Simulation summary

Hg₂CdSTe₂ [P3m1, No. 156] by PET-MAD-S 1.6 (machine-learned potential) -> wavenumber of the lowest-lying optical phonon at the Brillouin zone centre (negative if imaginary) 15.79 cm^-1
Zn3STe2 [I-4m2] by PBE -> wavenumber of the lowest-lying optical phonon at the Brillouin zone centre (negative if imaginary) 51.11 cm^-1
Sb₂SeTe₂ [C2/m, No. 12] by PET-MAD-S 1.6+D3(BJ) (machine-learned potential) -> wavenumber of the lowest-lying optical phonon at the Brillouin zone centre (negative if imaginary) 38.95 cm^-1
Fe₂BaPAs [I4mm, No. 107] by PET-OMat-S (machine-learned potential) -> wavenumber of the lowest-lying optical phonon at the Brillouin zone centre (negative if imaginary) 89.08 cm^-1
Ga3AlAs2Bi2 [Cm] by PET-MAD-S 1.6+D3(BJ) (machine-learned potential) -> wavenumber of the lowest-lying optical phonon at the Brillouin zone centre (negative if imaginary) 41.50 cm^-1
PdTiSi₂ [Pmn2₁, No. 31] by PET-MAD-S 1.6 (machine-learned potential) -> wavenumber of the lowest-lying optical phonon at the Brillouin zone centre (negative if imaginary) 83.82 cm^-1
CdSrGeTe₄ [P4̄2m, No. 111] by PET-OMat-S+D3(BJ) (machine-learned potential) -> wavenumber of the lowest-lying optical phonon at the Brillouin zone centre (negative if imaginary) 33.49 cm^-1
Ge3SSeTe [P3m1] by PBEsol -> wavenumber of the lowest-lying optical phonon at the Brillouin zone centre (negative if imaginary) -94.04 cm^-1